First-principles data

Within PBE, θ-Al2O3 is found to have a magnetization M of 0.0 μB/atom. Nb2MoAu (space group #40) was studied in r2SCAN, where its volume per atom equals 17 A^3/atom. Within PBE, Ti7O6N3 (space group #174) (no spin) is found to have a volume per atom of 10 A^3/atom. Within HSE06, LaAlN2 (space group #122) is found to have a calculated smallest direct gap of 3.39 eV. Within PBEsol, NaPd4P2 (space group #65) is found to have a magnetization M of 0.0 μB/atom. Li4Sn3Se5 (space group R-3m) was studied in HSEsol, where its volume per atom equals 22 A^3/atom. Zr5Sb4 (space group P63/mcm) was studied in r2SCAN, where its theoretical density equals 7.82 g cm⁻³, its energy above the lowest-energy combination of other phases equals 23 meV per atom, its cohesive energy equals 5.07 eV/atom and its electronic density of states at the Fermi level N(EF) equals 0.70 per eV per atom. Within r2SCAN, HfZrNi2P2 (space group #164) is found to have a K0 of 191 GPa. Within r2SCAN+U, Fr9Mn2O2F9 (space group #139) is found to have an E_form of -2.6 eV/atom. Within r2SCAN, CuMnO3 (space group #65) is found to have an E_form of -1.5 eV/atom. LiFeO2 (space group #62) was studied in r2SCAN+U, where its maximum on-site magnetic moment equals 3.94 μ_B, its magnetisation μ0M equals 0.00 T and its E(lowest non-FM order) − E(FM) equals -119 meV per magnetic atom. Measurements on LiFeO2 (tetragonal, I41/amd) find an ordered moment of 4.5 μB (for Fe, 77 K). Within r2SCAN, BaTa2Se4 (space group Cmm2) is found to have a volume per atom of 25 A^3/atom. Within HSE06, NaLuW2O8 (space group C2/c) is found to have an E_form of -2.5 eV/atom. CaIn2As2 (space group #194) was studied in HSE06, where its calculated smallest direct gap equals 0.56 eV. Within r2SCAN+rVV10, InF (space group #129) is found to have a magnetization M of 0.0 μB/atom. Within PBE, Hf5GaSn2 (space group #140) is found to have a theoretical density of 11.80 g cm⁻³, an energy above the lowest-energy combination of other phases of -20 meV per atom, a cohesive energy of 5.55 eV/atom and an electronic density of states at the Fermi level N(EF) of 0.87 per eV per atom.